DFT results

| Formula | Space group | Method | Formation energy [eV atom⁻¹] |
|---|---|---|---|
| YInGa2N4 | R3m | PET-OMAD-S+D3(BJ) (machine-learned potential) | -0.5 |